RuLaBa2O6 (P-1, #2), substitutional lutetium impurity at the barium site, with 25% lutetium; WC (remark: not the ground state); net spin moment of the cell: 5 μB; largest spin moment on one atom: 1.708 μB
Ba3Ti2SnO9 (P-3m1), neutral Ba vacancy (site 2 of 2), 30-atom cell, from the pure elements; SCAN (remark: doubtful: it includes the strain energy of another functional's geometry); formation energy: 9.76 eV
Sc4Sb3Se (Cmmm), Nb substituting for Sb (site 1 of 2), 1 in 12; PBEsol; density of states within about 0.4 eV of the Fermi level: 0.410 states/eV per atom
AlCo2Fe2 (10-11) (R-3m, #166), thickness t = 9.9 Å; PBEsol; calculated band gap: 0.00 eV
NiPtFe4 (Pmmm, #47); PET-OMat-S (machine-learned potential) (remark: doubtful: it relaxed to a cell whose proportions differ from the given one's by over 8%); shear modulus (Hill average): 40.44 GPa; Young's modulus (Hill average): 112.1 GPa; Poisson's ratio (Hill average): 0.386; longitudinal speed of sound in a polycrystal: 4.534 km/s; transverse speed of sound in a polycrystal: 1.954 km/s; elastic Debye temperature: 283.4 K
KGaSe2 (C2/c), (001) surface, 10.7 Å film; r2SCAN; calculated smallest direct gap: 3.010 eV
O1-nickel dioxide, substitutional arsenic impurity at the oxygen site, on 1 of 18 sublattice sites; HLE16; reflectance at 589 nm: 51.02 %; refractive index at 589 nm: 3.647; extinction coefficient at 589 nm: 2.861; refractive index at 193 nm: 0.783; extinction coefficient at 193 nm: 1.645
Bi2PrO4I (P4/mmm, #123); PBEsol+SOC; density of states within about 0.4 eV of the Fermi level: 0.768 states/eV per atom; largest spin moment on one atom: 1.707 μB; largest orbital moment on one atom, in size: 1.400 μB
PdNi5Se8 (I-4m2), neutral Ni vacancy (4-fold site), 28-atom cell; PBEsol+DMFT; largest lasting moment of a d shell in the paramagnet: 0.113 μB; largest instantaneous moment of a d shell: 1.093 μB
MoW4TaN6 (P-6m2, #187), neutral nitrogen vacancy defect (next to 3 Mo and 3 W), vs. pure elements, 48 atoms/cell; PET-OMAD-S (machine-learned potential); formation energy: 0.80 eV
AlNaPO4F (C2/c, #15), substitutional silicon impurity at the phosphorus site, on 1 of 4 sublattice sites; HSE06; calculated widest gap near the Fermi level: 6.038 eV; calculated gap between filled and empty levels: 1.546 eV; net spin moment of the cell: 1 μB; largest spin moment on one atom: 0.380 μB
H6Cu3NiO6Cl2 (R-3m, #166), neutral argon interstitial defect, supercell size: 36 atoms; r2SCAN; density of states within about 0.4 eV of the Fermi level: 0.024 states/eV per atom; spin polarisation near the Fermi level: -44.41 %; net spin moment of the cell: 10 μB; largest spin moment on one atom: 1.696 μB
Sn3S2Se4 (C2/m, #12); r2SCAN+D3(BJ); formation energy: -0.48 eV/atom
NiTe (R3m), (11-20) surface, 20.7 Å film; HSE06; work function: 4.84 eV
Sn4GeSSe9 (Cm, #8), 2D form, thickness 1 layer; HSE06+D3(BJ) (remark: doubtful); electron affinity: 5.25 eV
CrVO4-type aluminium phosphate, substitutional germanium impurity at the phosphorus site, on 1 of 8 sublattice sites; LDA; net spin moment of the cell: 1.001 μB; largest spin moment on one atom: 0.235 μB
CuHgInTe3 (Cm); PET-OMat-S (machine-learned potential); lowest optical phonon at the zone centre (negative if imaginary): 27.56 cm⁻¹
Al2CuIr (Fm-3m, #225), substitutional gallium impurity at the aluminum site, on 1 of 16 sublattice sites; r2SCAN; lattice constant a: 5.974 Å; mean distance from the doped site to its 8 nearest neighbours: 2.592 Å; change in volume per atom: 0.167 %
In6NP3As2 (Cm, #8), neutral nitrogen-on-phosphorus antisite defect (site 2 of 3), vs. pure elements, 36 atoms/cell; vdW-DF2 (remark: doubtful: it includes the strain energy of another functional's geometry); formation energy: 0.51 eV
Ni8Au (I4/mmm), neutral Ni vacancy (next to 2 Au and 10 Ni), 27-atom cell; PBEsol; density of states within about 0.4 eV of the Fermi level: 1.517 states/eV per atom; spin polarisation near the Fermi level: -63.13 %; net spin moment of the cell: 13.63 μB; largest spin moment on one atom: 0.652 μB
Zn2CuY3Mg3 (10-10) (P-62m, #189), thickness t = 19.2 Å; r2SCAN-L (remark: doubtful: it includes the strain energy of another functional's geometry); surface energy: 1.25 J/m2
Pd3YMg2 (P4/mmm, #123); vdW-DF3-opt2; density of states within about 0.4 eV of the Fermi level: 0.429 states/eV per atom
Y4CS3 (I4/mmm, #139); r2SCAN-L; density of states within about 0.4 eV of the Fermi level: 0.305 states/eV per atom
SnPd5, (110) slab, ~9 Å thick ({111} of the parent cubic lattice); HSEsol; density of states within about 0.2 eV of the Fermi level: 0.395 states/eV per atom